In2GaAs3 (C222_1, No. 20), (110) surface, 5.7 Å thick film
functional: HSEsol
valence band maximum below the vacuum level: 4.76 eV

CaTl2Br4 (C2/m, No. 12), (100) surface, 12.2 Å thick film
functional: r2SCAN+SOC
valence band maximum below the vacuum level: 6.50 eV

CaBi2S4 (R-3m), sheet, 2 layers
functional: PBEsol+D3
valence band maximum below the vacuum level: 6.22 eV

RbZnI3 (C2/m, No. 12), (001) surface, 11.7 Å thick film
functional: r²SCAN
valence band maximum below the vacuum level: 6.11 eV

Li4CuNBr2 (Immm, No. 71), (100) surface, 7.3 Å thick film
functional: r²SCAN
valence band maximum below the vacuum level: 3.57 eV

Li2HfCl6 (R-3, No. 148), 2D slab, N = 3 layers
functional: GGA-PBEsol
valence band maximum below the vacuum level: 8.08 eV

In4PAs3 (Pmn2_1, No. 31), (010) surface, 17.1 Å thick film
functional: r²SCAN
valence band maximum below the vacuum level: 5.12 eV

InBiS (C2/m, No. 12), 2D slab, N = 2 layers
functional: optB88-vdW
valence band maximum below the vacuum level: 4.97 eV

CdI2, 2D slab
functional: HSE
valence band maximum below the vacuum level: 7.03 eV

BaCaTe4 (P4/nbm, No. 125), (100) surface, 10.3 Å thick film
functional: HSE
valence band maximum below the vacuum level: 5.08 eV

Si3CGe2 (P3m1, No. 156), (11-20) surface, 3.6 Å thick film
functional: rev-vdW-DF2
valence band maximum below the vacuum level: 5.01 eV

TlCO2H (Pnna, No. 52), (001) surface, 5.8 Å thick film
functional: r²SCAN
valence band maximum below the vacuum level: 6.63 eV

RaAg2SnS4 (I222), (010) surface, 3.6 Å film
functional: SCAN+rVV10
valence band maximum below the vacuum level: 5.97 eV

LiMgCl2Br (P2_1/m, No. 11), (100) surface, 12.5 Å thick film
functional: HISS+SOC
valence band maximum below the vacuum level: 8.43 eV

Zr3TiO8 (Cmmm, No. 65), (100) surface, 10.1 Å thick film
functional: LDA
valence band maximum below the vacuum level: 7.50 eV

MgPdF6 (R-3), (10-10) surface, 4.3 Å film
functional: HISS
valence band maximum below the vacuum level: 9.89 eV

SrSn2Se3 (Pmc21), (010) surface, 11.0 Å film
functional: HSE
valence band maximum below the vacuum level: 5.22 eV

NbN (I4_1md, No. 109), (110) surface, 5.1 Å thick film
functional: GGA-PBEsol
valence band maximum below the vacuum level: 3.05 eV

Cd2Zn2S3Se (R3m, No. 160), (11-20) surface, 8.0 Å thick film
functional: GGA-PBEsol
valence band maximum below the vacuum level: 5.92 eV

Hf3TiS4Se4 (Cm, No. 8), 2D slab, N = 2 layers
functional: HSE06+D3
valence band maximum below the vacuum level: 6.20 eV

CoSeBr (C2/m, No. 12), 2D slab, N = 4 layers
functional: mBEEF
valence band maximum below the vacuum level: 6.13 eV

Cs2BaCd2Te4 (C2/m, No. 12), (010) surface, 4.7 Å thick film
functional: PBEsol+D3(BJ)
valence band maximum below the vacuum level: 3.93 eV

SnGeBi2Se5 (Cm, No. 8), (010) surface, 8.7 Å thick film
functional: r²SCAN
valence band maximum below the vacuum level: 4.81 eV

CuHgSI (Pna2_1, No. 33), (100) surface, 10.6 Å thick film
functional: GGA-PBEsol
valence band maximum below the vacuum level: 5.08 eV

Cs2SnBrI3 (Immm), (100) surface, 5.8 Å film
functional: AM05
valence band maximum below the vacuum level: 4.55 eV

Sn3S4Se2, neutral S-on-Se antisite defect in a sheet, 36-atom host supercell
functional: r2SCAN+D3(BJ)
remark: doubtful
valence band maximum below the vacuum level: 6.70 eV

Zn6S5Te (C2, No. 5), (100) surface, 11.6 Å thick film
functional: HSE
valence band maximum below the vacuum level: 6.25 eV

Mg2Pb2SnS5 (R3m, No. 160), (11-20) surface, 7.9 Å thick film
functional: r²SCAN
remark: doubtful: the cells may differ in a second way, such as a distortion that only some of them made, so their differences needn't come from the stated change
valence band maximum below the vacuum level: 5.10 eV

LiBa2AlS4 (P2_1/m, No. 11), (001) surface, 15.6 Å thick film
functional: optB88-vdW
valence band maximum below the vacuum level: 4.39 eV

Cs2In2As2O (C2/m), (010) surface, 10.8 Å film
functional: HSE12
valence band maximum below the vacuum level: 4.24 eV

Y2SSeH2 (P-3m1, No. 164), (11-20) surface, 7.5 Å thick film
functional: SG4
valence band maximum below the vacuum level: 4.93 eV

BaGaAlTe4, (100)-oriented film, around 8 Å in thickness, indices relative to the ordered structure's axes, outermost Te exchanged for Se
functional: LDA
valence band maximum below the vacuum level: 5.69 eV